CdHg5Se6 in Pm
functional: GGA-PBE
volumetric mass density: 7.206 g/cm^3
mean distance to the closest neighbouring atom: 2.702 Å
a-axis length: 7.650 Å
b: 4.424 Å
lattice constant c: 10.82 Å
angle β between the conventional lattice vectors a and c: 90.06 degrees

zinc-blende CdS
functional: GGA-PBEsol
volumetric mass density: 4.836 g/cm^3
mean distance to the closest neighbouring atom: 2.526 Å
average distance between Cd and its 4 nearest neighbours: 2.526 Å
expt.: density 4.82 g/cm³ (cubic)

Ag8KNa3S6 in Cm
functional: r²SCAN
volumetric mass density: 5.123 g/cm^3
mean distance to the closest neighbouring atom: 2.611 Å
a-axis length: 16.96 Å
b: 4.183 Å
lattice constant c: 11.22 Å
angle β between the conventional lattice vectors a and c: 108.6 degrees

GaO3Y in R32
functional: GGA-PBEsol
volumetric mass density: 5.723 g/cm^3
mean distance to the closest neighbouring atom: 2.064 Å
a-axis length: 5.396 Å
lattice constant c: 14.27 Å
average distance between Ga and its 6 nearest neighbours: 2.052 Å

Pd2S2SeTe in Pc
functional: GGA-PBEsol
volumetric mass density: 6.344 g/cm^3
mean distance to the closest neighbouring atom: 2.331 Å
a-axis length: 5.717 Å
b: 5.828 Å
lattice constant c: 7.599 Å
angle β between the conventional lattice vectors a and c: 91.28 degrees

O6Rb4SeW in P3
functional: DFT-LDA
volumetric mass density: 4.544 g/cm^3
mean distance to the closest neighbouring atom: 2.099 Å
a-axis length: 6.319 Å
lattice constant c: 7.403 Å
average distance between Rb and its 6 nearest neighbours: 2.917 Å

Al5As2GaIn6P10 in P1
functional: GGA-PBE
volumetric mass density: 3.920 g/cm^3
mean distance to the closest neighbouring atom: 2.441 Å
a-axis length: 7.055 Å
b: 8.135 Å
lattice constant c: 10.78 Å
average distance between Ga and its 4 nearest neighbours: 2.432 Å

KLi3Nb4O12 in R3
functional: GGA-PBEsol
volumetric mass density: 4.550 g/cm^3
mean distance to the closest neighbouring atom: 1.959 Å
a-axis length: 5.330 Å
lattice constant c: 27.75 Å
average distance between Li and its 6 nearest neighbours: 2.223 Å
average distance between K and its 6 nearest neighbours: 2.615 Å

AsP5Ta3V3 in Cm
functional: GGA-PBEsol
volumetric mass density: 8.818 g/cm^3
mean distance to the closest neighbouring atom: 2.433 Å
a-axis length: 11.48 Å
b: 3.248 Å
lattice constant c: 9.748 Å
angle β between the conventional lattice vectors a and c: 106.5 degrees

O8Si2TiZr in P-4m2
functional: GGA-PBEsol
volumetric mass density: 2.036 g/cm^3
mean distance to the closest neighbouring atom: 1.668 Å
a-axis length: 5.704 Å
lattice constant c: 8.103 Å
average distance between Ti and its 4 nearest neighbours: 1.805 Å
average distance between Zr and its 4 nearest neighbours: 1.937 Å

AgAu3Cd4Sb4 in P-43m
functional: GGA-PBE
volumetric mass density: 9.117 g/cm^3
mean distance to the closest neighbouring atom: 2.887 Å
a-axis length: 6.678 Å
average distance between Au and its 8 nearest neighbours: 2.891 Å
average distance between Ag and its 8 nearest neighbours: 2.893 Å

BiNbSeTe3 in Pmn2_1
functional: PBE+D3(BJ)
volumetric mass density: 7.315 g/cm^3
mean distance to the closest neighbouring atom: 2.753 Å
a-axis length: 3.728 Å
b: 7.419 Å
lattice constant c: 12.54 Å
mean nearest-neighbour distance of Te: 2.801 Å